PBEsol run on La2PdGa [P4/mmm] (remark: without LO-TO splitting) finished: ω_max(Γ) = 118 cm-1
PBEsol run on PbAs2O6 [P-31m] (remark: without LO-TO splitting) finished: ω_max(Γ) = 713 cm-1